orthorhombic Ca₂AuGa (Amm2), (010) surface plane, 4.1 Å film
functional: r2SCAN+SOC
workfunction: 2.35 eV

tetragonal Zr₂Ta₂Rh (I4/mmm), (101) surface plane, 13.0 Å film
functional: GGA-PBEsol
workfunction: 3.21 eV

orthorhombic Pd₄Ge (Cmmm), (100) surface plane, 4.0 Å film
functional: rev-vdW-DF2
workfunction: 5.08 eV

orthorhombic HfTi₃Ga₂ (Pmc2₁), (110) surface plane, 9.5 Å film
functional: GGA-PBEsol
workfunction: 3.46 eV

Ta4C2SbAs (P-6m2), (11-20) surface, 5.0 Å film
functional: r²SCAN
workfunction: 4.31 eV

tetragonal WRh₃Al₂ (P4/mmm), (101) surface plane, 11.0 Å film
functional: HSEsol
workfunction: 4.03 eV

tetragonal TaCo₄Al₅ (P4/mmm), (101) surface plane, 5.6 Å film
functional: GGA-PBEsol
workfunction: 4.20 eV

GdHg, (110)-oriented slab, about 13 Å thick, with La for the outermost Gd
functional: r²SCAN
workfunction: 2.90 eV

Fr2WBr6, (111) film, about 12 Å thick (on the ordered crystal's own axes)
functional: optB86b-vdW
workfunction: 4.13 eV

Gd2B3C2 (Cmmm), (010) surface, 13.6 Å film
functional: r²SCAN
workfunction: 4.61 eV

MoPd3 (I4/mmm), (100) surface, 7.7 Å film
functional: vdW-DF3-opt2
workfunction: 5.22 eV

PdGa (P213), (001) surface, 9.8 Å film
functional: r²SCAN
workfunction: 4.47 eV